DFT-HSE06 predicts that Pb3AsI3 [P21/m] has a computed least direct gap of 1.00 eV.

DFT-HSE06 predicts that IrBa2O5 [Pnma] has a computed least direct gap of 2.06 eV.

DFT-HSE06 gives ordered Cs0.75Li0.25Pb [Cmcm] a computed least direct gap of 0.90 eV and a computed band gap with spin-orbit coupling of 0.72 eV.

r2SCANh predicts that RuSe2 [Pa-3] has a computed least direct gap of 1.47 eV and a density of 8.17 g/cm³. In experiments on it, the density is 8.25 g/cm³ (pyrite).